With r²SCAN on r²SCAN+rVV10 geometries, we obtain for a surface Pt atom (bonded to H and 9 Pt; 0.1 Å above the adsorbate-free surface's top heavy atom) beside reacted SiH2I2 (split into SiH (on Pt), H (on Pt) and 2 × I (on Pt)) on adsorbate-free Pt (111) facet (coverage 0.94 per nm²) (remark: other products may be lower) a Bader charge of Pt (ground state) of -0.05 e and a Bader charge of Pt (with the core hole, counting its charge) of 0.01 e.